DFT results

Sc7Ir2Te2 in Imm2, No. 44 / DFT-PBEsol / cell volume per atom: 21.3 Å^3/atom